compound & symmetry & case & functional & difference between the largest and the smallest expansion along the cell's axes, from 300 K to 1600 K, in dynamics under a universal potential [10⁻⁶/K] \\
\hline
Sc₂O & I4₁/amd & temperature: 1600 & PET-MAD & 3.4 \\
Heusler GaNbNi₂ & - & temperature: 1600 & PET-MAD & 0.0 \\